DFT results

Cd2Hg3Se2Te3 (space group Cm), (010) surface, 9.2 Å film | HSEsol | theoretical energy gap: 1.53 eV